initial complex formed between HfI₄ and H₂O₂ in the gas phase before protolytic cleavage to Hf(OOH)I₃ and HI, total electron spin 0
functional: PBE0-D3(BJ)//ωB97X-D3(BJ)
remark: not checked against measurements
relative enthalpy ΔH at 298 K (isolated reactants taken as zero): -54.7 kJ mol⁻¹

exit-channel complex of the gas-phase RhCl(CO)₂ + In(CH₃)₃ → Rh(CH₃)(CO)₂ + In(CH₃)₂Cl ligand exchange, total electron spin 0
functional: r2SCAN-D4//ωB97X-D3(BJ)
remark: not checked against measurements
relative enthalpy ΔH at 298 K (isolated reactants taken as zero): -180.1 kJ mol⁻¹

intermediate in the gas-phase oxidative addition of SiH₂Cl₂ to RuCl₂(CO)₂ to give RuH(SiHCl₂)Cl₂(CO)₂, singlet, with both the reactant and the product bonds
functional: ωB97M-V//ωB97X-D3(BJ)
remark: not checked against measurements
relative enthalpy ΔH at 298 K (isolated reactants taken as zero): -86.3 kJ mol⁻¹

product-side complex of the gas-phase protolysis PtF₆ + CH₃C(O)OH = Pt(CH₃C(O)O)F₅ + HF, spin multiplicity 3
functional: r2SCAN-D4//ωB97X-D3(BJ)
remark: not checked against measurements; strong spin-orbit coupling is left out
relative enthalpy ΔH at 298 K (isolated reactants taken as zero): -105.7 kJ mol⁻¹

the reactant complex of the gas-phase abstraction RhH(PF3)4 + Cl → Rh(PF3)4 + HCl, doublet
functional: r2SCAN-D4//ωB97X-D3(BJ)
remark: not checked against measurements
relative enthalpy ΔH at 298 K (isolated reactants taken as zero): -131.6 kJ mol⁻¹

an intermediate of the gas-phase protolysis MoCp2Cl2 + N2H4 → Mo(NH2NH)Cp2Cl + HCl, singlet, whose only reacting bonds are the old H-N and the new Mo-N
functional: r2SCAN-D4//ωB97X-D3(BJ)
remark: not checked against measurements
relative enthalpy ΔH at 298 K (isolated reactants taken as zero): -38.7 kJ mol⁻¹

initial complex formed between WO(CH₃O)₂Cl₂ and CH₃OH in the gas phase before protolytic cleavage to WO(CH₃O)₃Cl and HCl, total electron spin 0
functional: PW6B95-D3(BJ)//ωB97X-D3(BJ)
remark: not checked against measurements
relative enthalpy ΔH at 298 K (isolated reactants taken as zero): -51.7 kJ mol⁻¹

pre-reactive complex of the abstraction ZrF₄ + SiCl₃ → ZrF₃ + SiCl₃F in the gas phase, spin multiplicity 2
functional: PW6B95-D3(BJ)//ωB97X-D3(BJ)
remark: not checked against measurements
relative enthalpy ΔH at 298 K (isolated reactants taken as zero): -20.8 kJ mol⁻¹